Simulation summary

formula & symmetry & system & method & remark & result \\
\hline
Sc$_4$GaN$_3$ & #194 & W$_{\mathrm{Sc}}$ (3-fold site), 12.5% W & r2SCAN & - & average DOS within approximately ±0.4 eV of the Fermi level 0.281 states/eV per atom \\
RhPtNiAl$_3$ & #99 & neutral N$_{\mathrm{i}}$, 24-atom cell & PBEsol & - & average DOS within approximately ±0.4 eV of the Fermi level 0.353 states/eV per atom \\
Ti2CoAl3 & P63/mmc & Ru substituting for Co, 16.7% Ru & PBEsol & - & average DOS within approximately ±0.4 eV of the Fermi level 0.977 states/eV per atom; spin polarization P close to the Fermi level 2.61 %; total spin moment per cell 8.492 Bohr magnetons; maximum site-projected spin moment 0.475 Bohr magnetons \\
SrBeAsH & P3m1 & (11-20) surface, 7.9 Å film & r2SCAN & - & theoretical direct gap E$_g$,dir 1.986 eV \\
BaNi$_2$Si & #59 & - & HSE06 & - & average DOS within approximately ±0.2 eV of the Fermi level 0.328 states/eV per atom \\
CsRb$_3$Se$_{12}$ & #1 & - & MS-B86bl & doubtful: it includes the strain energy of another functional's geometry & mixing energy relative to CsSe$_3$ and RbSe$_3$ in the P$\bar{1}$ structure 1.463 meV per atom \\
TaMn$_2$Cr$_3$ & #38 & - & PET-OMat-S (machine-learned potential) & - & isotropic aggregate V$_S$ 3.206 km s⁻¹; θ$_D$ from elastic constants 459.2 K \\
SrOsO$_3$ & #12 & (001) face, 4.1 Å film & PBEsol & - & CBM depth below vacuum 3.93 eV \\
Ti2WGe2 & P4/mbm & - & PBEsol & without LO-TO splitting & top zone-centre optical mode 346 1/cm \\
Rb$_3$WO$_3$F$_3$ & #146 & P$_{\mathrm{O}}$, 1 in 9 & HSE06 & doubtful & theoretical largest energy gap near the Fermi level 1.499 eV \\
Ir$_2$Pd$_2$CoNi$_3$Si$_4$ & #42 & - & SevenNet-l3i5 (machine-learned potential) & - & average volume per atom 12.7 Å³/atom \\
TaW$_2$MoP$_4$ & #187 & (11$\bar{2}$0) face, 6.5 Å film & PBEsol & - & theoretical band gap E$_g$ 0.00 eV \\
PbFe$_2$P$_4$O$_{14}$ & #2 & neutral V$_{\mathrm{O}}$ (site 5 of 7), 42-atom cell & PBEsol & not the ground state & total spin moment per cell 20 Bohr magnetons; maximum site-projected spin moment 3.960 Bohr magnetons \\
potassium trifluoromanganate (KMnF$_3$) & #11 & (001) face, 8.8 Å film & HSEsol & not the ground state & ionization potential (IP) 5.57 eV \\
MgAl2SnAs4 & I-42m & - & SevenNet-l3i5+D3(BJ) (machine-learned potential) & - & c$_{44}$ 23.23 GPa; highest Γ-point phonon frequency of the simulation cell 341.1 1/cm; Poisson's ratio from the Hill-averaged bulk and shear moduli 0.361; aggregate compressional wave velocity V$_P$ 4.622 km s⁻¹; isotropic aggregate V$_S$ 2.155 km s⁻¹; θ$_D$ from elastic constants 246.8 K \\
ZrMo$_2$B$_4$ & #12 & W$_{\mathrm{Mo}}$, 1 in 10 & PBEsol & - & substitution energy E$_{sub}$ 0.16 eV \\
TiNb$_2$N$_3$ & #187 & - & r2SCAN & - & average DOS within approximately ±0.4 eV of the Fermi level 0.353 states/eV per atom \\
SbP$_5$ & #8 & - & r2SCAN0 & doubtful & theoretical largest energy gap near the Fermi level 0.548 eV; theoretical energy of the lowest unoccupied state relative to the highest occupied state 0.548 eV \\
Ag$_4$CdGe$_2$S$_7$ & #9 & Sn$_{\mathrm{Ge}}$ (site 2 of 2), 1 in 4 & HSE06 & - & theoretical largest energy gap near the Fermi level 1.756 eV; theoretical energy of the lowest unoccupied state relative to the highest occupied state 1.756 eV \\
Ti$_3$AgS$_6$ & #148 & (11$\bar{2}$0) face, 8.8 Å film & PBEsol & - & electron work function 5.39 eV \\
HfRuPdGa & #119 & Ti$_{\mathrm{Hf}}$, 1 in 8 & HSE06 & doubtful: it includes the strain energy of another functional's geometry & substitution energy E$_{sub}$ 0.08 eV \\
Cs$_2$MgSnTe$_4$ & #121 & (100) face, 13.6 Å film & LAK & - & CBM depth below vacuum 3.57 eV \\
SrPdRuGe$_2$ & #119 & neutral V$_{\mathrm{Ru}}$, 25-atom cell, from the pure elements & SCAN & doubtful: it includes the strain energy of another functional's geometry & energy of formation 0.97 eV \\
CoPdNi$_5$ & #160 & (11$\bar{2}$0) face, 6.3 Å film & r2SCAN & - & average DOS within approximately ±0.2 eV of the Fermi level 0.914 states/eV per atom; spin polarization P close to the Fermi level -67.30 %; maximum site-projected spin moment 2.110 Bohr magnetons \\